[r²SCAN] manganese aluminum boride MAB phase [Cmmm], +2% strain applied along the [100] axis (remark: without LO-TO splitting): highest zone-center phonon = 896 cm⁻¹
[MACE-MPA-0 (machine-learned potential)] MoW4Nb [C2/m], -1.5% strain applied along the [010] axis (remark: without LO-TO splitting): highest zone-center phonon = 262 cm⁻¹
[rVV10] Sn2S3Se [P-1], +0.8% biaxial strain in the (100) plane (remark: without LO-TO splitting): highest zone-center phonon = 295 cm⁻¹
[HSE06] NbNi3 [Pmmn] (remark: without LO-TO splitting): highest zone-center phonon = 269 cm⁻¹
[PET-OMAD-S (machine-learned potential)] Cu4PdSb [F-43m], [001], [110] shear strain component = +1.12% (remark: without LO-TO splitting): highest zone-center phonon = 329 cm⁻¹
[WC] ZnNiBaBr6 [P312] (remark: without LO-TO splitting): highest zone-center phonon = 197 cm⁻¹
[HSE06] SrEuIr4Ge4 [Cmmm] (remark: without LO-TO splitting): highest zone-center phonon = 254 cm⁻¹
[r²SCAN] Lu2B2O4SeS [Cm] (remark: without LO-TO splitting): highest zone-center phonon = 1510 cm⁻¹
[MACE-MPA-0 (machine-learned potential)] AlNiGe [P4/nmm] (remark: without LO-TO splitting): highest zone-center phonon = 317 cm⁻¹
[MACE-MPA-0+D3(BJ) (machine-learned potential)] erbium oxyfluoride (ErOF) [R-3m] (remark: without LO-TO splitting): highest zone-center phonon = 491 cm⁻¹
[r²SCAN] Li2H4O2BrI [Pmm2], +1% strain applied along the [001] axis (remark: without LO-TO splitting): highest zone-center phonon = 3608 cm⁻¹
[PET-OMat-S (machine-learned potential)] orthorhombic perovskite bismuth indate [Pna21], biaxially strained by +1.5% in the (010) plane (remark: without LO-TO splitting): highest zone-center phonon = 541 cm⁻¹
[HSE06] C15 Cr2Ti, (001) biaxial strain, ε_∥ = +3%, ε_⊥ = 0 (remark: without LO-TO splitting): highest zone-center phonon = 357 cm⁻¹
[HISS] chalcopyrite cadmium germanium phosphide, biaxially strained by -3% in the (110) plane (remark: without LO-TO splitting): highest zone-center phonon = 434 cm⁻¹
[PBEsol] Ca2SrO3 [Immm] (remark: without LO-TO splitting): highest zone-center phonon = 534 cm⁻¹
[HSE06] Al2In2PAs3 [R3m], [1-100], [11-20] shear strain component = +3.38% (remark: without LO-TO splitting): highest zone-center phonon = 376 cm⁻¹